Computed values

clean Si0.75Ge0.25(001)-2×1, strained to the lattice of Si (−1.0%), reaction SiH4(g) → SiH3* + H* (dissociative adsorption; SiH3 goes to the Ge atom and H to the Si atom) at the two atoms of one dimer (bare Si and bare Ge), 2.36 nm² cell; transition-state theory on RPBE//r2SCAN+rVV10 (remark: r2SCAN+rVV10 missed its lab check on barriers; one random arrangement of the alloy); log10 of the number of barrier crossings per second per free site from the gas at 1 Torr, 400 °C: -1.3; log10 of the number of barrier crossings per second per free site from the gas at 1 Torr, 600 °C: -0.2; log10 of the number of barrier crossings per second per free site from the gas at 1 Torr, 800 °C: 0.4; log10 of the number of barrier crossings per second per free site from the gas at 1 Torr, 1000 °C: 0.9
Ge-H oxidation in Ge(SiH3)2F-H (SiGe model cluster) by CH3COOOH(aq), extra explicit H2O: 3, etchant: 1 mol/L, reaction type: multistep oxidation; LC-ωPBE-D3(BJ)/SMD//B3LYP-D4 (remark: this method missed its lab check; the change with temperature is unreliable; B3LYP-D4 and ωB97M-V disagree, so the saddle may be misplaced; ωB97M-V's barriers for Ge and SiGe are far above those from measured etch rates); log10 of the Eyring rate constant per bond (s⁻¹) at 80 °C and 1 M etchant: -10.5
CoCl2 (10-14), reaction Co* + DME(g) → Co(DME)* (DME = 1,2-dimethoxyethane) at a top Co atom (originally bonded to 5 Cl), 1.49 nm^2 surface supercell; RPBE//r2SCAN+rVV10 (remark: not checked against measurements); energy change on ligand uptake: 0.27 eV
cluster of 4 molybdenum atoms on an octahedrally coordinated (1T) PtSe2 monolayer, no reaction with the surface; rev-vdW-DF2 (remark: the same calculation in r2SCAN+rVV10 missed its lab check; rests on an intact structure that is metastable against reacting with the surface; the heaped form may be barely stable, or a saddle; the flat form isn't level); energy of the heaped or upright form less the flat-lying form: 0.02 eV
2×1-reconstructed Si0.5Ge0.5(100) surface, one Cl per dimer atom, etch step (*Si)2GeCl2 + HCl(g) → (*Si)GeCl3 + *SiH (HCl breaking the Ge-Si back bond; once the site has reacted with 1 Cl2), bonded neighbors of one Ge in the initial state: Cl (2.14 Å), Cl (2.24 Å), Si (2.37 Å), Si (2.46 Å), lateral cell area 1.22 nm²; HSE06-D3(BJ)//r2SCAN+rVV10 (remark: not checked against measurements; includes the strain of a crowded layer; one random arrangement of the alloy); pre-reaction adsorption energy, negative for a bound state: -0.20 eV; energy of the product relative to the separated reactants: -0.77 eV
a-InGaZnO4 (cooling rate 3 K/ps), Zn atom (with a share of the trapped electrons; neighbours O at 2.06 and 2.08 Å; nearest metal Zn at 2.53 Å; 1.34 Å from the defect) at an O vacancy holding one H (charge -1; as H on metal; the missing O was bonded to 2 Ga and 2 Zn; nearest metals Zn at 1.3 Å, Zn at 1.6 Å, Ga at 2.3 Å, In at 2.8 Å and Ga at 3.2 Å); r²SCAN (remark: not checked against measurements; a learned potential made the glass; it may ionize in a larger cell; metals trap two of the electrons, and in HSE06 such forms are almost never as stable as charge +1; without the cell's charged background, about 0.2 eV higher per unit of positive charge; with the core hole its sign may differ); Zn 1s binding energy shift in the initial-state approximation, relative to the Zn mean in the pristine film: 0.76 eV; Zn 1s BE shift (initial state only, same atom, defective minus pristine): 0.48 eV
aq. reaction producing GeF4 + GeH4 from HF + GeF3(GeH3), 1 M in pure H2O, no dissociation, no explicit solvent waters; PBE0-D3(BJ)/SMD//B3LYP-D4 (remark: checked against only a few measurements; the continuum hydrates HF too weakly); free-energy change ΔG from reactants to products at 25 °C: 41.8 kJ/mol
c-ZrO2 (100) slab in vacuum (Fm-3m, 5 cation layers), symmetry-restricted, without adsorbates; one-shot HSE06 on r2SCAN+rVV10 orbitals and geometries (remark: not checked against measurements; keeps its phase only while its symmetry is held); surface energy σ (mean of both faces): 1.68 J/m²; E_rel (reference: bulk monoclinic P21/c): 716.1 meV per cation
beta-Si3N4 in P63/m, Fe on Si's site, charge -1, 5 unpaired electrons, no free-carrier scattering, 1e20 defects/cm³, averaged over directions; HSE06 (partly with r2SCAN force constants) + T-matrix and Boltzmann transport (remark: the same calculation in r2SCAN missed its lab check on dopants that give free carriers; the defect's scattering is probably a little low; leaves out scattering by the defect's spin or reorientation; this method makes the pure crystal's conductivity far too high); lattice thermal conductivity κ_L at 200 K: 139 W/m-K; lattice thermal conductivity κ_L at 400 K: 73.7 W/m-K; lattice thermal conductivity κ_L at 600 K: 52.1 W/m-K
HfO2, tetragonal, S.G. P42/nmc, 6.25% of cation sites occupied by Ce, epitaxially strained to the (111) plane of the polar phase at +3% biaxial strain, in its own lowest-energy orientation, single Hf30Ce2O64 SQS; r2SCAN+rVV10 (remark: the tetragonal cell is distorted, and is tetragonal only on average); volume per cation site: 34.22 Å3; average in-plane normal stress, (σ_1 + σ_2)/2, tension positive: 4.7 GPa
Ni(PF3)2/NiSi(010) (Ni/Si-terminated, axis convention b < a < c); optB88-vdW//rev-vdW-DF2 (remark: the same calculation in rev-vdW-DF2 missed its lab check); ΔE_form (ref. Ni(s), HF(g), PH3(g), H2(g)): -5.45 eV
α-aluminum(III) oxide in #167, point defect C(Al), charge +3, C1 but nearly C3 symmetry, local vibrational mode: the 2nd highest of 3; RPBE at r2SCAN's lattice (remark: its lab check passed, but had no case like this); ω_harm: 1367 cm-1
B-ditantalum pentoxide, point defect Ag(i); r²SCAN; net atomic charge of Ag from Bader analysis, defect charge state +5: 1.55 e; net atomic charge of Ag from Bader analysis, defect charge state +4: 1.38 e; net atomic charge of Ag from Bader analysis, defect charge state +2: 0.99 e; net atomic charge of Ag from Bader analysis, defect charge state +1: 0.68 e
SiO2 on Si0.75Ge0.25(001) pseudomorphic to Si, Si dangling bond (backed by two Si and one Ge, a model of the Pb1 centre) near the interface, 1.0 Å into the Si0.75Ge0.25 from interface 1, total charge 0, reaction: Si-H + H2O → Si-OH + H2; r²SCAN (remark: one path at one site in one model; the products have a lower arrangement; not checked against measurements); reverse activation energy: 1.48 eV; reaction energy, ΔE: 0.59 eV
zinc-blende boron nitride, point defect Vac(B), ground-state structure at each charge state q; HSE (remark: not checked against measurements); variation in defect formation energy with Fermi level at the top of the valence band, charge state -2, isotropic volume change of -1.5%: 93 meV; variation in defect formation energy with Fermi level at the top of the valence band, charge state -2, isotropic volume change of +1.5%: -104 meV; formation energy shift for q = -2 at E_F = E_V under -2% in-plane biaxial strain on (001), energetically preferred orientation: -107 meV; formation energy shift for q = -2 at E_F = E_V under +2% in-plane biaxial strain on (001), energetically preferred orientation: -639 meV; change in defect formation energy at -1% strain under uniaxial stress along [110] for charge state -2, most favorable orientation, Fermi level at the VBM: -102 meV; change in defect formation energy at +1% strain under uniaxial stress along [110] for charge state -2, most favorable orientation, Fermi level at the VBM: -182 meV
polar o-phase (Pca21) HfO2 (111) film with 5 layers of metal ions and vacuum on both sides, top and bottom surfaces each losing 2 O per 45 Å² cell and gaining 2 F per O lost, polar direction c; r2SCAN on r2SCAN+rVV10 geometries (remark: not checked against measurements; includes the effect of the field from its faces' net charge; it may have no barrier to the lower form; only metastable); area-normalized excess energy ΔE/2A (average of both faces, relative to the crystal and free HF and H2O at 0 K): -0.024 J/m²; total energy referenced to the monoclinic (P21/c) bulk crystal and isolated HF and H2O at T = 0 K: 54.9 meV per cation; E_sub per substitution of 2 F for one O on the pristine slab, using HF and producing H2O (negative when energetically favoured): -2.139 eV
zinc-blende gallium monophosphide in #216, point defect O(i), charge-neutral; r2SCAN + T-matrix and Boltzmann transport (remark: this method missed its lab check; rough, as an atom is too loosely held to be harmonic); κ_ph (T = 300 K, n_def = 1 × 10¹⁷ cm⁻³): 104 W/m-K; 300 K lattice thermal conductivity at a defect density of 1E18 cm-3: 102 W/m-K; lattice thermal conductivity κ_l (300 K, 1e19 defects/cm³): 91.3 W/m-K; κ_L at room temperature with 1 × 10²⁰ defects/cm³: 54.4 W/m-K; lattice thermal conductivity at room temperature for a defect concentration of 1 × 10²¹ cm⁻³: 22.2 W/m-K
beta-TiCl3 in P63/mcm; optB88-vdW//rev-vdW-DF2 (remark: not checked against measurements; has imaginary modes; open d shells are described poorly without a U); free energy of formation at 200 °C from solid titanium and Cl2 gas at 1 bar, with harmonic phonons: -1.582 eV per atom; free energy of formation at 300 °C from solid titanium and Cl2 gas at 1 bar, with harmonic phonons: -1.525 eV per atom; free energy of formation at 400 °C from solid titanium and Cl2 gas at 1 bar, with harmonic phonons: -1.469 eV per atom
gas-phase reaction MoHCp(CO)3 → MoH(CO)3 + Cp; rev-vdW-DF2//PBE0-D3(BJ) (remark: not checked against measurements); reaction enthalpy at 298 K: 471.1 kJ/mol
α-cristobalite SiO2(101) with 4.9 single silanols per nm², Mo atom (in C8H20MoN3; bonded to 3 N, and to O of the surface) of the adsorbed product of the step O-Mo(NtBu)2(NMe2)* + NH3 → O-Mo(NtBu)2(NH2)* + HNMe2 (earlier: Mo(NtBu)2(NMe2)2 binds at O-H and loses NMe2 as HNMe2), coverage 0.61 per nm²; r2SCAN+rVV10 (remark: the product may have lower forms); shortest Mo–N bond length: 1.72 Å; longest Mo-N bond distance: 2.01 Å; r(Mo_ads–O_surf): 1.92 Å; z coordinate relative to the highest non-hydrogen atom of the slab without adsorbate: 1.3 Å
gaseous CF3CF=CH2, name: 2,3,3,3-tetrafluoropropene; B2GP-PLYP-D3(BJ)//ωB97X-D3(BJ); vertical ionisation energy (VIE): 11.19 eV; adiabatic IE: 10.72 eV
amorphous phase of In-Ga-Zn-O with 4:1:1 cation stoichiometry, In atom (neighbours O at 2.11, 2.15, 2.16, 2.17 and 2.20 Å; nearest metal Ga at 3.22 Å; 6.38 Å from the defect) at an O vacancy holding one H (charge 0; as H on metal; the missing O was bonded to 2 In, 1 Ga and 1 Zn; nearest metals Zn at 2.0 Å, In at 2.3 Å, In at 2.3 Å, Ga at 2.3 Å and Ga at 3.3 Å); r²SCAN (remark: a learned potential made the glass; it may ionize in a larger cell; this form is never the stable one in HSE06); s-orbital spin population in the atom's PAW sphere: 0.005 electrons; on-site p spin magnetisation within the PAW radius: 0.002 electrons; d component of the site-projected spin magnetisation (PAW sphere): 0.001 electrons
the gas-phase dissociative electron attachment e⁻ + WF3(NH2) → WF3⁻ + NH2; r2SCAN-D4//ωB97X-D3(BJ) (remark: not checked against measurements); minimum energy thermochemically required for the reaction at 0 K: 2.59 eV
gaseous Ag(OH)⁺, doublet, cation of: hydroxosilver; ωB97X-D3(BJ); distance between Ag and O: 2.268 Å